TiN (space group Fm-3m), cleavage through a sheet of F on N sites in the (100) plane, 2.79 F per nm² or 1 per 4 primitive cells of the plane, neutral cell, cut between atomic planes 2.12 Å apart, with Ti and N outermost on both sides; PBEsol on rescaled r2SCAN geometries (remark: not checked against measurements); change in relaxed cleavage energy per fluorine atom (energy of segregation from the crystal to the cleaved surface, negative means embrittlement) -0.95 eV; relative change in relaxed cleavage energy compared with the pristine crystal -14.4 %; relaxed work of separation W$_{sep}$ (both surfaces combined) 2.55 J/m^2